Computed values

compound; symmetry; system; functional; nearest-neighbor distance averaged over all atoms [Å]; minimum distance from O to its nearest neighbors [Å]; distance from oxygen to the furthest atom in its first coordination sphere [Å]
BaHgO2; R-3m; -1.5% biaxial strain in the (0001) plane, other dimensions held; r²SCAN; 2.150; 1.977; 1.977